Calculated properties

When Ta3WB3 [R3m] (+2.25% uniaxial strain along [0001]) is calculated with MS1, the near-Fermi-level density of states (DOS, window half-width ≈ 0.2 eV) is 0.413 states/eV per atom. We ran DFT-PBEsol on Cs2LiBiCl6 [Fm-3m] and found that its average volume per atom is 28.9 Å³ per atom. We ran DFT (LDA) on TiNbSi4 [F222] (-2.4% uniaxial strain along [010]) and found that its theoretical bandgap energy is 0.00 eV. We ran DFT-PBEsol on Sr2CoPO6 [Fm-3m] and found that its elastic stiffness coefficient c44 is 130.3 GPa, its largest local spin magnetic moment μ_spin is 2.823 μB, its ν_VRH is 0.272, its isotropic aggregate VP is 7.270 km/s, its aggregate shear-wave velocity VS is 4.071 km/s and its Debye temperature from elastic constants is 616.9 K.